DFT results

- regular Ge-Ge bond with an added N atom near the GeO2/Ge(001) interface, distance from interface 1 into the Ge: 1.1 Å: r2SCAN meta-GGA (remark: one site in one model; a metastable level in HSE06; a nearby site is lower; a lower state of another sort isn't counted; the same calculation in HSE06 missed its lab check) (0/-1) charge transition level above the Ge VBM 0.17 eV